{"formula": "Sc3As2S", "sg": "P-3m1", "case": "+1.2% biaxial strain in the (0001) plane", "xc": "LDA", "volume [Å³/atom]": 19}
{"formula": "LaIrH₆", "sg": "R3̄m, no. 166", "case": "+1.2% biaxial strain parallel to (112̄0)", "xc": "GGA-PBEsol", "remark": "without LO-TO splitting", "highest phonon wavenumber at q = 0 (without LO–TO splitting) [cm^-1]": 2077}
{"formula": "Rb₂CdSnBr₆", "sg": "R3, no. 146", "xc": "PET-MAD-S 1.6 (machine-learned potential)", "remark": "without LO-TO splitting", "highest phonon wavenumber at q = 0 (without LO–TO splitting) [cm^-1]": 165}
{"formula": "PtIr2CuAl4", "sg": "P4mm", "xc": "vdW-DF-C09", "average DOS within approximately ±0.2 eV of the Fermi level [states/eV per atom]": 0.290}
{"formula": "WRu₃", "sg": "Cmmm, no. 65", "case": "same cell size and shape as WMo₃", "xc": "r²SCAN", "remark": "without LO-TO splitting", "highest phonon wavenumber at q = 0 (without LO–TO splitting) [cm^-1]": 152}
{"formula": "Cs₃Ag₂Cl₂Br₃", "sg": "I4/mmm, no. 139", "case": "under uniaxial strain of +1% in the [110] direction", "xc": "r²SCAN", "a-axis length [Å]": 5.183, "unit cell dimension c [Å]": 28.02, "calculated density [g/cc]": 4.082, "⟨d_NN⟩ [Å]": 3.055, "minimum distance from Br to its nearest neighbors [Å]": 2.649, "longest Br bond length in the first coordination shell [Å]": 3.983}
{"formula": "Rb₂HgSe", "sg": "Fm3̄m, no. 225", "xc": "GGA-PBEsol", "volume [Å³/atom]": 34}
{"formula": "Ti₂FeIr₂NiAl₂", "sg": "P4̄m2, no. 115", "xc": "r²SCAN", "calculated density [g/cc]": 10.11, "⟨d_NN⟩ [Å]": 2.581, "a-axis length [Å]": 4.217, "unit cell dimension c [Å]": 5.989, "average distance from the Ni site to its 14 nearest neighbors [Å]": 2.757}
{"formula": "Cs₂SnZn₂Te₄", "sg": "C2/m, no. 12", "xc": "HSE", "remark": "without LO-TO splitting", "highest phonon wavenumber at q = 0 (without LO–TO splitting) [cm^-1]": 193}
{"formula": "PbGeTe₄", "sg": "I422, no. 97", "case": "-0.5% biaxial strain parallel to (001)", "xc": "r²SCAN+SOC", "calculated VBM–CBM gap [eV]": 0.0}
{"formula": "LaAu4In2", "sg": "I4/mmm", "xc": "GGA-PBEsol", "C33 [GPa]": 168.8, "C44 [GPa]": 22.29, "ν_VRH": 0.365, "aggregate compressional wave velocity V_P [km/s]": 3.386, "polycrystalline transverse sound velocity [km/s]": 1.560, "Θ_D (elastic) [K]": 191.0}
{"formula": "AuAgPb4", "sg": "P4/mmm", "xc": "PET-OMAD-S (machine-learned potential)", "formation energy [eV atom⁻¹]": 0.0}